Computed values

Q: What does r2SCAN+rVV10 give for Eu2PBr [R-3m]?
A: The elongation of the equilibrium shape is 1, the flatness of the equilibrium shape is 1.28, the mean surface energy of the equilibrium shape is 0.63 J/m² and the formation energy of a 5 nm particle is -1.671 eV per atom.

Task: estimate the r2SCAN meta-GGA result for Eu2TeF2 [I4/mmm].
Answer: elongation of the equilibrium shape 1, flatness of the equilibrium shape 1.13, mean surface energy of the equilibrium shape 0.54 J/m², formation energy of a 5 nm particle -3.140 eV per atom and sphericity of the equilibrium shape 0.92

Task: estimate the r2SCAN+rVV10 result for europium nickel rhodium iodide (Eu2NiRhI) [P-6m2].
Answer: elongation of the equilibrium shape 1, flatness of the equilibrium shape 1.88, share of the equilibrium shape on its main form of face 36 %, mean surface energy of the equilibrium shape 0.83 J/m², formation energy of a 5 nm particle -0.667 eV per atom and sphericity of the equilibrium shape 0.88

Q: What does r2SCAN meta-GGA give for MnCN2 [R-3m]?
A: The elongation of the equilibrium shape is 1.75, the flatness of the equilibrium shape is 1, the share of the equilibrium shape on its main form of face is 100 %, the mean surface energy of the equilibrium shape is 0.43 J/m², the formation energy of a 5 nm particle is -0.256 eV per atom and the sphericity of the equilibrium shape is 0.76.